Simulation summary

| Compound | System | Functional | Remark | CBM depth below vacuum [eV] |
|---|---|---|---|---|
| ordered WTe₀.₅Se₁.₅ | sheet | r²SCAN | doubtful | 3.90 |
| ZrPtS2Se2 | sheet, +3.2% biaxial strain in its plane | GGA-PBE | doubtful | 5.25 |
| ZrSSe | sheet, on the lattice of SnSSe | r²SCAN | doubtful | 5.07 |
| ordered Cd₀.₅Mg₀.₅Cl₂ | sheet | HSE | - | 3.29 |
| Sb₂SeTe₂ | sheet, +1.5% uniaxial strain along a shortest lattice vector, other dimensions held | GGA-PBEsol | doubtful | 4.27 |
| ordered In₀.₅Ga₀.₅S | sheet | HSE | doubtful | 4.00 |
| HfSSe | sheet | GGA-PBE | - | 4.98 |
| ScInSe2Te | sheet | r2SCAN+D3(BJ) | doubtful | 4.66 |
| ZnGeBr₆ | sheet | GGA-PBEsol | - | 5.34 |
| VReS4 | sheet, on the lattice of WReS4 | GGA-PBE | - | 4.71 |
| ordered Sn₀.₅Ge₀.₅S | sheet, +1.5% uniaxial strain in its plane, at right angles to a shortest lattice vector, other dimensions held | DFT-LDA | - | 4.16 |
| GaTe (gallium monotelluride) | sheet | PBE+D3 | - | 3.82 |